DFT results

| compound | system | theory | remark | unfolded spectral weight at the Fermi level [%] | sulfur admixture in the band at the Fermi energy [%] | projection of the pristine host band onto the atom the dopant replaces, at the Fermi surface [%] |
|---|---|---|---|---|---|---|
| GaSb (F-43m) with S on 6.25% of the Sb sites (1.1×10²¹ cm⁻³) | periodic array of neutral dopants, at the undoped r2SCAN+rVV10 lattice, no spin-orbit coupling | LAK on r2SCAN geometries | not checked against measurements; the band is ill-defined at some k-points | 51 | 7.8 | 3.4 |